Simulation summary

Crystal & Space group & Method & Atomic volume [Å3/atom] \\
\hline
hexagonal Cu₂Nb & #191 & PET-OMAD-S (machine-learned potential) & 13.4 \\